DFT results

With ωB97X-D3(BJ), we obtain for the transition state of the gas-phase ligand exchange ReF6 + BH3 → ReHF5 + BH2F (doublet path, step 2 of 2) an interatomic distance R(Re-F) for the bond cleaved during the reaction of 2.46 angstrom, a Mayer bond order (MBO) of the Re–F bond cleaved during the reaction of 0.16, an interatomic distance R(B-H) for the bond cleaved during the reaction of 1.79 angstrom, a Mayer bond order (MBO) of the B–H bond cleaved during the reaction of 0.14, a d(Re–H) for the bond formed by the reaction of 1.67 angstrom and a Mayer bond order (MBO) of the Re–H bond created during the reaction of 0.79.